DFT results

| formula | symmetry | functional | remark | result |
|---|---|---|---|---|
| orthorhombic CH5MnO4P | Pnma | r2SCAN+rVV10 | elastically unstable | second-order elastic constant C44 -6.1 GPa; second-order elastic constant C55 6.9 GPa; second-order elastic constant C66 5.2 GPa |
| tetragonal Cd2 Mg1 Se4 Zn1 | I-4 | r2SCAN+rVV10 | - | second-order elastic constant C11 70.2 GPa; second-order elastic constant C12 49.4 GPa; second-order elastic constant C13 49.1 GPa; second-order elastic constant C33 69.5 GPa; second-order elastic constant C44 25.9 GPa; second-order elastic constant C66 26.4 GPa |
| CoSe2 | C2/m | DFT (r2SCAN) | - | second-order elastic constant C46 -5.9 GPa |
| orthorhombic Ba1 La2 O4 | Cmcm | DFT (r2SCAN) | - | second-order elastic constant C44 51.0 GPa; second-order elastic constant C55 15.3 GPa; second-order elastic constant C66 31.0 GPa |
| tetragonal Ca2 In5 Zn1 | I4/mmm | DFT (r2SCAN) | - | second-order elastic constant C11 87.0 GPa; second-order elastic constant C12 20.4 GPa; second-order elastic constant C13 27.0 GPa; second-order elastic constant C33 75.6 GPa; second-order elastic constant C44 32.4 GPa; second-order elastic constant C66 25.3 GPa |
| triclinic Ga1 In1 S2 Se2 Zn1 | P1 | DFT (r2SCAN) | - | second-order elastic constant C45 0.1 GPa; second-order elastic constant C46 0.0 GPa; second-order elastic constant C56 0.1 GPa |
| orthorhombic Sr3 Zn4 | Immm | DFT (r2SCAN) | - | second-order elastic constant C11 50.5 GPa; second-order elastic constant C12 23.5 GPa; second-order elastic constant C13 27.8 GPa; second-order elastic constant C22 34.6 GPa; second-order elastic constant C23 23.4 GPa; second-order elastic constant C33 34.6 GPa |
| BaU2O7 | I41/amd | DFT (r2SCAN) | - | second-order elastic constant C11 189 GPa; second-order elastic constant C12 68.3 GPa; second-order elastic constant C13 49.4 GPa; second-order elastic constant C33 81.5 GPa; second-order elastic constant C44 36.3 GPa; second-order elastic constant C66 46.6 GPa |
| monoclinic Ag2 Cr2 Ge1 S6 | C2/m | DFT (r2SCAN) | - | second-order elastic constant C46 2.8 GPa |
| orthorhombic Sc1 Te3 | Cmcm | r2SCAN+rVV10 | - | second-order elastic constant C44 12.1 GPa; second-order elastic constant C55 49.9 GPa; second-order elastic constant C66 14.0 GPa |
| tetragonal Nb2 Se8 Te1 | I422 | r2SCAN+rVV10 | - | second-order elastic constant C11 41.8 GPa; second-order elastic constant C12 24.2 GPa; second-order elastic constant C13 5.0 GPa; second-order elastic constant C33 115 GPa; second-order elastic constant C44 0.9 GPa; second-order elastic constant C66 19.8 GPa |
| monoclinic Bi2 Hf1 Ni1 O6 | P21/c | r2SCAN+U | - | second-order elastic constant C46 3.9 GPa |
| orthorhombic Ca1 In4 La1 Pd2 | Amm2 | DFT (r2SCAN) | - | second-order elastic constant C11 98.8 GPa; second-order elastic constant C12 69.6 GPa; second-order elastic constant C13 50.0 GPa; second-order elastic constant C22 121 GPa; second-order elastic constant C23 51.8 GPa; second-order elastic constant C33 96.9 GPa |
| orthorhombic B4 Ca1 Rh1 | Cmmm | DFT (r2SCAN) | - | second-order elastic constant C11 453 GPa; second-order elastic constant C12 65.9 GPa; second-order elastic constant C13 92.4 GPa; second-order elastic constant C22 438 GPa; second-order elastic constant C23 94.7 GPa; second-order elastic constant C33 364 GPa |
| tetragonal Sb1 Se1 Sn2 | P4mm | r2SCAN+rVV10 | - | second-order elastic constant C11 102 GPa; second-order elastic constant C12 45.3 GPa; second-order elastic constant C13 15.9 GPa; second-order elastic constant C33 68.1 GPa; second-order elastic constant C44 3.5 GPa; second-order elastic constant C66 55.2 GPa |
| monoclinic La2 Rh1 Si2 | C2/m | DFT (r2SCAN) | - | second-order elastic constant C46 -4.9 GPa |